First-principles data

ScMgCu4In2 (P4/mmm) | r²SCAN | unsigned quadrupole coupling constant (QCC) of Mg 0.830 MHz | Mg NQR frequency ν_NQR (highest line) 0.249 MHz | zz component of the Cu electric-field-gradient tensor in its principal axis system -0.25 ×10²¹ V/m² | asymmetry parameter η of the Cu EFG tensor 0.90 | unsigned quadrupole coupling constant (QCC) of Cu 1.31 MHz | Cu NQR frequency ν_NQR (highest line) 0.737 MHz
Pt3Sn2Sb (Cmcm) | r²SCAN | density of states at the Fermi level with spin-orbit coupling 0.39 per eV per atom
triclinic VW₃(PO₄)₆ (P1) | r2SCAN+U | ratio of bulk to shear moduli (K/G) 1.51 | longitudinal speed of sound 5.21 km s⁻¹ | transverse sound velocity 3.09 km s⁻¹ | mean acoustic wave velocity 3.42 km s⁻¹ | Debye temperature (ΘD) 425 K | theoretical minimum κL 1.1 W m⁻¹ K⁻¹
orthorhombic CaMg₂PtAl₃Ge₂ (Amm2) | r²SCAN | mean atomic volume 18.3 A^3/atom
tetragonal Na₂CuSiS₄ (I4̄) | r²SCAN | hull distance 42 meV per atom | cohesive energy (E_coh) 3.74 eV/atom | crystallographic density Dx 2.69 g/cm3
triclinic C₁₅H₁₂Ag₂N₄O₆S (P1̄) | r²SCAN | r2SCAN gap without SOC 2.34 eV
monoclinic CaAg(SeO₄)₂ (C2/m) | r²SCAN | maximum local spin magnetic moment μ_spin within a sphere 0.48 μ_B
ScMg2Sb (P4/mmm) | r²SCAN | interband ε2 at 0.5 eV 85 | interband ε2 at 0.75 eV 29 | interband ε2 at 1 eV 20 | interband ε2 at 1.25 eV 15 | interband ε2 at 1.5 eV 11 | interband ε2 at 2 eV 13
Hf4C2SbS (P-6m2) | r²SCAN | zz component of the C electric-field-gradient tensor in its principal axis system 0.27 ×10²¹ V/m² | asymmetry parameter η of the C EFG tensor 0.00 | zz component of the Sb electric-field-gradient tensor in its principal axis system -14.7 ×10²¹ V/m² | asymmetry parameter η of the Sb EFG tensor 0.00 | unsigned quadrupole coupling constant (QCC) of Sb 193 MHz | Sb NQR frequency ν_NQR (highest line) 58.0 MHz
KNaPrTaO5 (P4/nmm) | r²SCAN | O 2p orbital occupancy per atom 5.0 | band center ε_2p − E_VBM of occupied O states -1.95 eV
monoclinic K₃HSe₂O₈ (C2/c) | r²SCAN | formation energy per atom -1.38 eV/atom
tetragonal YFeCoB₂ (I4̄m2) | r²SCAN | Drude plasma frequency 2.43 eV | rms band velocity at the Fermi level 3.67 ×10⁵ m/s | ρ·λ 31.7 ×10⁻¹⁶ Ω m² | lowest free-carrier plasma energy 1.89 eV | highest plasma frequency ωp in any direction 2.65 eV | electrical resistivity times electron mean free path (ρ·λ) for transport along the best axis 27.2 ×10⁻¹⁶ Ω m²
monoclinic FeNbO₃F (P2₁/m) | r2SCAN+U | effective mass of holes in the b direction 15 m0
orthorhombic TlRhNpSe₃ (Cmcm) | r2SCAN+rVV10 | N(EF) 0.49 per eV per atom
Ba5Zn4Ga (P4/mmm) | r²SCAN | maximum ρλ over the transport axes 27.1 ×10⁻¹⁶ Ω m²
tetragonal TaO₂ (I4₁/amd) | r²SCAN | width of the hyperbolic frequency range 1.47 eV | average interband dielectric loss factor ε″ over the 800–2500 nm band 0.86
rhombohedral Ho₂GeI₂ (R3̄m) | r2SCAN+rVV10 shifted to the HSE06 gap (remark: 4f levels left out) | calculated absorption onset energy minus bandgap 0.46 eV | photon energy hν at the 10 per micron onset of direct absorption 0.98 eV | absorption coefficient at 589 nm from direct transitions 29 per μm | theoretical maximum power conversion efficiency of a 0.5 μm thick solar cell from direct absorption 10.9 %
Nb3Au (P4/mmm) | r²SCAN | real part ε1 of the complex permittivity for 633 nm light -2.5 | ε2 at 633 nm 24
orthorhombic BiCuNiS₃ (P2₁2₁2₁) | r2SCAN shifted to the HSE06 gap | static refractive index n(0) 3.84 | clamped-ion dielectric permittivity ε(∞) 14.8 | 589 nm refractive index 4.28 | long-wavelength birefringence 0.238 | birefringence at 589 nm 0.976 | photon energy hν at the 1 per micron onset of direct absorption 1.47 eV
La4SbPSe2 (P2/m) | r2SCAN+rVV10 | N(EF) 0.41 per eV per atom
triclinic FrNi(SeO₄)₂ (P1̄) | r2SCAN+U | hull distance 58 meV per atom | crystallographic density Dx 4.79 g/cm3 | E_form (SOC) -1.019 eV/atom
trigonal Fe₂Ni (P3̄m1) | r2SCAN with spin–orbit coupling | magnetocrystalline anisotropy K -1.38 MJ/m³ | anisotropy energy E_ani -0.10 meV per magnetic atom | spin contribution to the magnetization 2.15 T
cubic PbTe (Pm3̄m) | r2SCAN+rVV10 | real part ε1 of the complex permittivity for 633 nm light 34 | ε2 at 633 nm 35
monoclinic Cs₂UMo₃O₁₂ (P2/c) | HSE | calculated band gap 0.84 eV